First-principles data

gallium antimonide, antisite Ga on the Sb sublattice complexed with antisite Ga on the Sb sublattice, ground-state configuration in each charge state by DFT-r2SCAN (remark: the pair may not be bound; one charge would lose its carrier to a band; not checked against measurements) => E(2-/3-) - E_VBM 0.46 eV, pressure coefficient of the (-2/-3) transition level relative to the valence band maximum 14 meV/GPa, ∂(E_CBM − ε(-2/-3))/∂P 127 meV/GPa
fluorine adatom on zinc-precovered rhodium (111) (11.9 × 10¹⁴ Zn atoms/cm²), slab area 1.01 × 10⁻¹⁴ cm² per cell by rev-vdW-DF2 (remark: this method missed its lab check on clean surfaces; the surface itself rearranges; the layer rearranges into a higher form than its reference, and a lower one may exist) => adsorption energy, with more negative values meaning stronger binding -4.66 eV, adsorption energy difference from the bare surface (positive if weaker) -0.89 eV
clean Si(001)-2×1, gain peak (mostly the Si-H stretch of SiH bonded to three Si) in the infrared difference spectrum (after less before, reacting groups only, field normal to the surface, 20 cm-1 line width) of the step SnH4(g) → SnH3* + H* (at the two atoms of one dimer (bare Si and bare Si)), 2.4 nm² cell by r2SCAN+rVV10 (remark: not checked against measurements; the product may have lower forms) => increase in infrared intensity per cell (equivalent single line of the same height) 10 km/mol
aqueous conversion of [Ba(H2SiO4)(H2O)8] (distorted capped square antiprismatic, singlet, ligand bound by 1 O, protonated at O ×2) to [Ba(H3SiO4)(OH)(H2O)6] (dodecahedral, singlet, ligand bound by 1 O, protonated at O ×3), balanced by liquid water; ligand, in any protonation state: silicate by ωB97M-V/SMD//B3LYP-D4 with no outer waters (remark: not checked against measurements) => standard ΔG at 25 °C -2.5 kJ/mol
metal-insulator-metal stack (amorphous HfO2, TiN(111) electrodes, O excess of 5.2 atoms/nm²), Hf atom (bonded to 7 O at 2.10 to 2.35 Å; 5.0 Å into the amorphous HfO2 from the electrode's outer plane) in a stack by DFT-r2SCAN (remark: one small model of the interface; the stack has a lower, rebuilt form) => ground-state atoms-in-molecules (AIM) charge on Hf 2.47 e
Rh(CH2CHCH2)(CO)2* → Rh(CH2CHCH2)(CO)* + CO* step on a mixed Al/Rh-terminated RhAl(110) slab carrying 7.9 co-adsorbed H per nm², slab area 1.01 × 10⁻¹⁴ cm² per cell by optB88-vdW//rev-vdW-DF2 (remark: the same calculation in rev-vdW-DF2 missed its lab check on clean surfaces' barriers) => barrier height from the adsorbed reactant to the transition state 0.41 eV, transition-state energy relative to the gas-phase reactant -1.82 eV, transition-state energy relative to that on the clean surface, both referenced to the gas phase 0.81 eV
amorphous In-Ga-Zn oxide (In:Ga:Zn = 1:1:2), Zn atom (bonded to 4 O; 3.76 Å from the defect) at an O vacancy (charge 0; the missing O was bonded to 2 In, 1 Ga and 1 Zn; nearest metals Ga at 1.6 Å, In at 1.9 Å, Zn at 2.3 Å, In at 2.7 Å and Ga at 3.0 Å) by HSE06 on r2SCAN geometries (remark: such values missed their lab check; a learned potential made the glass; includes a lasting rearrangement of the glass) => ⁶⁷Zn NMR quadrupolar coupling parameter C_Q -23.1 MHz
shorted capacitor of (0001)-oriented wurtzite-type GaN with (001)-oriented, RuO2-terminated SrRuO3 electrodes, 8 cation planes, cubic perovskite SrRuO3 electrodes strained to the film, single domain by PBEsol on r2SCAN+rVV10 geometries (remark: not checked against measurements; an electrode reconstructed; an interface reacted; a band edge may be pinned at the Fermi level) => out-of-plane electric field in the film (negative when opposite to the polarization) -6.0 MV/cm
wet-etch step in which HF in water breaks the Si-O bond of the SiO2 cluster model Si(OH)3-OSi(OH)3, microsolvated by 2 extra waters, 1 mol/L etchant, associative route by ωB97M-V/C-PCM//B3LYP-D4 (remark: this method missed its lab check) => Δ‡G at 25 °C (greatest increase from the reactants or any preceding local minimum) 65.2 kJ/mol, decadic logarithm of the Eyring–Polanyi rate per bond in s⁻¹ at 25 °C with etchant at 1 mol dm⁻³ 1.4
HCl adsorbed on CsCl-type RuSi(110), Ru/Si termination, Cl precoverage 7.2 nm⁻², slab area 0.97 × 10⁻¹⁴ cm² per cell by r2SCAN+rVV10//rev-vdW-DF2 (remark: the same calculation in rev-vdW-DF2 missed its lab check on clean surfaces; an adsorbed state may be short-lived) => adsorption energy, with more negative values meaning stronger binding -0.45 eV
nickel interstitial in amorphous GeO2, average of the lowest-energy sites of the cells by DFT-r2SCAN (remark: not checked against measurements; a learned potential made the glass; charge or spin leaves the guest in some cells; an electronic state is unsure; inside a band) => E(3+/2+) - E_VBM -0.77 eV
CH3-decorated Si dangling bond with three Si back-bonds near the HfO2/Si(001) interface, interface 1 (HfO2 on the upper Si(001) face), 0.6 Å into the Si by HISS (remark: one site in one model; the site was built around H, so may be tight; a lower structure may be missing; its depth differs with its charge; not checked against measurements) => passivation reaction energy (negative if exothermic) exchanging atoms with graphite and H2 molecules (Fermi level at mid-gap of Si) -1.09 eV, E(products) − E(reactants) for passivation by CH4 yielding 1/2 H2, with ε_F at silicon midgap 0.36 eV
tungsten in #223, Fe interstitial by optB86b-vdW on r2SCAN geometries (remark: not checked against measurements) => dissolution energy of Fe, referenced to bulk Fe 4.50 eV
trinickel silicide in #221, dissolved Mn, chemical-potential range limited by precipitation of the pure elements or by vacancies forming spontaneously, without other compounds as competing phases by RPBE on r2SCAN geometries (remark: the same calculation in r2SCAN missed its lab check; this route is in doubt) => activation energy for Ni-vacancy-mediated diffusion at equilibrium under Ni-rich conditions, referenced to the most stable site 2.71 eV, Q (V_Ni mechanism, equilibrium, Si-rich, from the most stable site) 1.76 eV
reaction 5 MoH2Cp2(g) + 3 SiHCl3(g) + 3 H2(g) → Mo5Si3(s) + 10 CpH(g) + 9 HCl(g) by rev-vdW-DF2 (remark: this method missed its lab check, putting depositions too far uphill) => reaction energy without zero-point or thermal corrections 4.65 eV, Gibbs free energy change at 200 °C for gaseous reactants and products each at 1 bar -1.32 eV, Gibbs free energy change at 300 °C for gaseous reactants and products each at 1 bar -2.63 eV, Gibbs free energy change at 400 °C for gaseous reactants and products each at 1 bar -3.90 eV
B2H6 on α-cristobalite SiO2 (101) with 4.9 F per square nanometre, intact molecule, surface coverage 0.61 nm^-2 by r2SCAN+rVV10 => Q_Bader(adsorbate), net 0.02 e, change in vacuum level on adsorption -0.05 eV
hydroxylated wurtzite ZnO(0001), with 5.6 bridging OH per nm², ordered monolayer of the aminosilane C10H17NSi (O-H* + R-SiMe2(NMe2) → O-SiMe2R* + HNMe2, R = phenyl), 2.77 molecules/nm², 2 per cell by rev-vdW-DF2 (remark: this kind of calculation missed its lab check; the polar slab has an unscreened field; includes a rearrangement of the surface) => film thickness from the topmost atom of the uncoated substrate to the topmost atom of the monolayer, ignoring hydrogen 5.3 Å
near-interface Ge dangling bond with two O and one Ge back-bonds at GeO2 on Ge(001) (model 2), 1.1 Å into the amorphous GeO2 from interface 1, total charge 0, reaction: Ge-H + HF → Ge-F + H2 by HISS (remark: one path at one site in one model; not checked against measurements) => forward reaction barrier 1.82 eV, reverse energy barrier 1.41 eV, reaction energy 0.41 eV
wurtzite beryllium oxide in #186, Cr interstitial, lowest-energy structure on the migration pathway by DFT-HSE06 (remark: a rival form or path lies close; the supercell may bias an open shell's anisotropy; not checked against measurements) => minimum eigenvalue of the elastic dipole tensor P(q = +3), electron chemical potential at the VBM (positive for a defect that expands the host) 17.9 eV, elastic dipole tensor, middle principal component, q = +3, E_F at VBM, positive if the defect expands the lattice 17.9 eV, largest principal value of the elastic dipole tensor in charge state +3 with the Fermi level at the VBM (positive for lattice expansion) 44.7 eV
monoclinic ZrO2 in P21/c, F on O's site next to Mg on Zr's site, charge 0, spin 1/2, on the O site with 3 Zr at a mean 2.09 Å, about C1 symmetry, nucleus: Zr with 7 O at 2.03 to 2.26 Å, 2.2 Å from the atom with the most spin by DD-PBE0 on HSE06 geometries (remark: this charge is never the stable one; the isotropic part is numerically unsure by about 3 MHz; the isotropic part lacks core polarization) => isotropic hyperfine parameter a for zirconium-91 10.8 MHz
an extra Sb atom in amorphous WSi2, relaxed from the largest voids, mean over sites by RPBE on r2SCAN geometries (remark: the same calculation in r2SCAN missed its lab check; a learned potential made the glass; other atoms move most in some hops; some hops don't start from their lowest state; single hops understate the barrier to diffusion) => lowest single-hop migration barrier 1.04 eV, solution energy at the saddle point of the lowest-barrier hop, relative to bulk Sb 2.59 eV
α-AlF3(01-12), 5c site, ligand transfer F* + AlCl(CH3)2 → Cl* + AlF(CH3)2, which hands Cl to a top Al atom (originally bonded to 5 F; already with 2 Cl in place of as many F), periodic surface cell, 1.92 nm² in area by ωB97M-V//r2SCAN+rVV10 (remark: not checked against measurements; other bonds change too) => final-state energy before desorption, relative to the separated reactants -0.99 eV
Ge(111)–H (one H per surface Ge) after uptake of 1.6 O per nm², removal of one surface atom as Ge(g), periodic surface cell, 1.25 nm² in area by RPBE//r2SCAN+rVV10 (remark: not checked against measurements; an upper bound) => minimum removal energy over the sites sampled, any ligands coming from the surface 4.66 eV
amorphous 2:1:1 indium-gallium-zinc oxide, O atom (bonded to 1 In, 1 Ga and 1 Zn; 2.87 Å from the defect) at interstitial H (charge +1; as a hydroxyl; nearest metals Zn at 2.5 Å, In at 2.6 Å, Zn at 2.7 Å, Ga at 2.9 Å and Zn at 2.9 Å) by DFT-r2SCAN (remark: not checked against measurements; a learned potential made the glass; includes a lasting rearrangement of the glass; without the cell's charged background, about 0.2 eV higher per unit of positive charge; with the core hole its sign may differ) => O 1s XPS binding energy shift (initial-state approximation) referenced to the mean of all O sites in the defect-free film -0.35 eV, change in the atom's initial-state O 1s binding energy on introducing the defect 0.34 eV
4H-silicon carbide in #186, Cl at the C position complexed with Mg at the Si position, 4H polytype, charge 0, spin 1/2, on the hexagonal site of C and the quasi-cubic site of Si, about C1 symmetry, nucleus: C with 4 Si at 1.83 to 1.90 Å, 1.83 Å from the atom with the most spin, the lower in isotropic coupling's size of 2 such by r2SCAN on HSE06 geometries (remark: in a test radical the isotropic part was over 25% off the all-electron value) => isotropic ¹³C hyperfine coupling constant 28.3 MHz, b(¹³C) (where A∥ = a + 2b) 2.24 MHz
ordered In0.25Al0.75As in #215, Se at the As position, ordered structure, atoms exchanged with the bulk elements by r2SCAN with HSE06 band edges (remark: not checked against measurements) => defect formation energy E^f for a mid-gap Fermi level -0.27 eV, thermodynamically stable charge state at E_F = E_VBM + E_g/2 1 e
cassiterite (tin dioxide), Ta at the Sn position complexed with a vacant Sn site, spin-1/2 center with charge -2 and roughly C1 symmetry by PBEsol on HSE06 geometries => total spin-up minus spin-down population of the O atoms 1.02 electrons, total spin-up minus spin-down population of the Sn atoms -0.02 electrons, total spin-up minus spin-down population of the Ta atoms 0.00 electrons
nitrogen substituting for oxygen near the interface of amorphous Al2O3 on amorphous InGaZnO4, 2.7 angstroms inside the Al2O3 (amorphous) from interface 1 by DFT-HSE06 (remark: one site in one model; a metastable level; includes a wider rearrangement of the stack; this method missed its lab check) => (+3/+2) charge transition level above the VBM of amorphous InGaZnO4 1.51 eV, (+2/+1) charge transition level above the VBM of amorphous InGaZnO4 2.15 eV, (+1/0) charge transition level above the VBM of amorphous InGaZnO4 1.91 eV, (0/-1) charge transition level above the VBM of amorphous InGaZnO4 1.31 eV
a parallel bilayer of Bi2SeTe2 in AbCaB CaBcA stacking, sites lettered from the bottom, anions in capitals by DFT (LDA) (remark: not checked against measurements) => VBM relative to the vacuum level above -5.227 eV, energy of the conduction band bottom with the top-side vacuum level set to zero -4.799 eV
rutile GeO2 in P42/mnm, vanadium (V, which isn't a vacancy) on Ge's site, in its lowest form at each charge by DFT-HSE06 (remark: not checked against measurements) => relaxation volume in charge state 0 1.2 Å3
the aqueous cleavage of the Si-Si bond of Si(SiH3)2F-SiH3 (a cluster model of silicon) by acid hydrolysis with H3O⁺, 3 further explicit waters, etchant at 1 mol/L, an alternative to the lowest path found, direct path with no adduct by ωB97M-V/C-PCM//B3LYP-D4 (remark: this method missed its lab check; probably too high, as the hydronium must stay beside the bond) => Δ‡G at 25 °C (greatest increase from the reactants or any preceding local minimum) 183.6 kJ/mol
perovskite SrTiO3 with 4 Ba for Sr and 4 Hf for Ti in 8 formula units, one quasi-random cell, stress-free, space group Cc, pseudocubic axes a ≤ b ≤ c by DFT-PBEsol (remark: the same calculation in PBEsol on the r2SCAN+rVV10 structure missed its lab check) => a-axis high-frequency permittivity ε_∞ 5.18, relative permittivity at optical frequencies for E ∥ b 5.16, ε_∞ (E ∥ c) 5.16